Simulation summary

Cu2InGaTeS3 (P1), temperature: 600, bands: hse06, carriers: holes, doping: 19 / strained cells' levels (r2SCAN, without spin-orbit coupling) / hole deformation potential: 1.8 eV
MgCdSe2 (P-4m2) / strained cells' levels (r2SCAN, without spin-orbit coupling) / hole deformation potential: 1.9 eV
monoclinic Cu2CdGeTeS3 (Cm, no. 8) / strained cells' levels (r2SCAN, without spin-orbit coupling) / hole deformation potential: 1.9 eV
orthorhombic germanium telluride (Pnma, no. 62) / strained cells' levels (r2SCAN, without spin-orbit coupling) / hole deformation potential: 3.6 eV
orthorhombic ScSbS3 (Pnma, no. 62), temperature: 900, bands: hse06, carriers: holes, doping: 19 / strained cells' levels (r2SCAN, without spin-orbit coupling) / hole deformation potential: 1.5 eV
Cd4TeSe3 (P-43m) / strained cells' levels (r2SCAN, without spin-orbit coupling) / hole deformation potential: 1.9 eV
wurtzite indium phosphide (P63mc, no. 186) / strained cells' levels (r2SCAN, without spin-orbit coupling) / hole deformation potential: 2.3 eV
rhombohedral Bi2SeS2 (R-3m, no. 166) / strained cells' levels (r2SCAN, without spin-orbit coupling) / hole deformation potential: 4.8 eV
monoclinic Cu2Al2Te3Se (C2, no. 5) / strained cells' levels (r2SCAN, without spin-orbit coupling) / hole deformation potential: 1.2 eV
cubic PtSnSe (P213, no. 198), temperature: 600, bands: hse06, carriers: holes, doping: 19 / strained cells' levels (r2SCAN, without spin-orbit coupling) / hole deformation potential: 2.1 eV
cubic HgCd3Te4 (P-43m, no. 215) / strained cells' levels (r2SCAN, without spin-orbit coupling) / hole deformation potential: 2.3 eV
tetragonal Zn2SiSe4 (I-42m, no. 121) / strained cells' levels (r2SCAN, without spin-orbit coupling) / hole deformation potential: 1.0 eV
monoclinic Tl3AgTe2 (P21/c, no. 14) / strained cells' levels (r2SCAN, without spin-orbit coupling) / hole deformation potential: 1.7 eV
Zn5Se4S (I-4), temperature: 900, bands: hse06, carriers: holes, doping: 19 / strained cells' levels (r2SCAN, without spin-orbit coupling) / hole deformation potential: 1.9 eV
RbSb (P212121) / strained cells' levels (r2SCAN, without spin-orbit coupling) / hole deformation potential: 0.9 eV
trigonal Mg3SeS2 (P-3m1, no. 164), temperature: 600, bands: hse06, carriers: holes, doping: 19 / strained cells' levels (r2SCAN, without spin-orbit coupling) / hole deformation potential: 3.9 eV
tetragonal AgMg2GaS4 (I-42m, no. 121) / strained cells' levels (r2SCAN, without spin-orbit coupling) / hole deformation potential: 0.8 eV
tetragonal Be2TeSe (I-42d, no. 122) / strained cells' levels (r2SCAN, without spin-orbit coupling) / hole deformation potential: 1.9 eV
BaSiP2 (I-42d), temperature: 600, bands: hse06, carriers: holes, doping: 19 / strained cells' levels (r2SCAN, without spin-orbit coupling) / hole deformation potential: 2.2 eV
trigonal Na2PtC2 (P-3m1, no. 164) / strained cells' levels (r2SCAN, without spin-orbit coupling) / hole deformation potential: 3.2 eV
rhombohedral Cs4ZnP2 (R-3m, no. 166) / strained cells' levels (r2SCAN, without spin-orbit coupling) / hole deformation potential: 1.3 eV
orthorhombic BaNb8O14 (Pbam, no. 55) / strained cells' levels (r2SCAN, without spin-orbit coupling) / hole deformation potential: 1.1 eV
rhombohedral LiGe3SbTe5 (R3m, no. 160) / strained cells' levels (r2SCAN, without spin-orbit coupling) / hole deformation potential: 4.0 eV
chalcopyrite silver indium telluride / strained cells' levels (r2SCAN, without spin-orbit coupling) / hole deformation potential: 2.8 eV
rhombohedral RbK2Ag3P2 (R-3m, no. 166) / strained cells' levels (r2SCAN, without spin-orbit coupling) / hole deformation potential: 1.7 eV
MgCdTeS (R3m) / strained cells' levels (r2SCAN, without spin-orbit coupling) / hole deformation potential: 3.0 eV
orthorhombic Ca3CdO4 (Pmmn, no. 59) / strained cells' levels (r2SCAN, without spin-orbit coupling) / hole deformation potential: 1.0 eV
pyrite-type CdS2 (Pa-3) / strained cells' levels (r2SCAN, without spin-orbit coupling) / hole deformation potential: 2.4 eV
BiInTe (Pnma) / strained cells' levels (r2SCAN, without spin-orbit coupling) / hole deformation potential: 1.9 eV
Ga4Se3S (P63mc) / strained cells' levels (r2SCAN, without spin-orbit coupling) / hole deformation potential: 3.2 eV
monoclinic Cu2Al2Te3S (C2, no. 5) / strained cells' levels (r2SCAN, without spin-orbit coupling) / hole deformation potential: 1.3 eV
Ag2In2TeS3 (C2) / strained cells' levels (r2SCAN, without spin-orbit coupling) / hole deformation potential: 2.5 eV